Simulation summary

When Rh6Cu3Sn2Si (Immm, #71) is calculated with r2SCAN, the mean distance from Sn to its 8 nearest neighbours is 2.679 Å.